DFT results

## GeSi5N8 in R-3m, neutral N vacancy (next to 4 Si), 28-atom cell
PBE+D3(BJ) results
remark: doubtful: the moment doesn't fit the electron count, so bands are partly filled on this k-mesh
net spin magnetization integrated over the cell: 0.619 μ_B
maximum spin magnetic moment on a single atom: 0.213 μ_B

## Sn2Si3C5 in Cm, neutral Sn vacancy (site 1 of 2), 30-atom cell
PBE results
net spin magnetization integrated over the cell: 2 μ_B
maximum spin magnetic moment on a single atom: 0.357 μ_B

## monoclinic La2O3 in C2/m, point defect Ba_La, 16.7% Ba doping, -4.5% biaxial strain in the (11-20) plane
PBEsol results
net spin magnetization integrated over the cell: 1 μ_B
maximum spin magnetic moment on a single atom: 0.481 μ_B

## rhombohedral CdZn2O3 in R3, point defect P_O (site 2 of 4), 1/12 substitution
PBEsol results
net spin magnetization integrated over the cell: 1 μ_B
maximum spin magnetic moment on a single atom: 0.254 μ_B

## trigonal GaAlN2 in P3m1, neutral point defect V_Ga, 36-atom simulation cell
PBE results
remark: doubtful
net spin magnetization integrated over the cell: 3 μ_B

## cubic double perovskite Ba2AgO6I, point defect Te_I, 1/4 substitution
PBE results
remark: doubtful
net spin magnetization integrated over the cell: 0.000 μ_B
maximum spin magnetic moment on a single atom: 0.000 μ_B

## trigonal Ga4TeSe3 in P3m1, point defect As_Se (site 2 of 3), with 16.7% arsenic
PBE+D3(BJ) results
remark: doubtful
net spin magnetization integrated over the cell: 0.110 μ_B
maximum spin magnetic moment on a single atom: 0.047 μ_B

## w-InN, neutral point defect V_In, 36-atom simulation cell
PBE results
net spin magnetization integrated over the cell: 3.074 μ_B
maximum spin magnetic moment on a single atom: 0.556 μ_B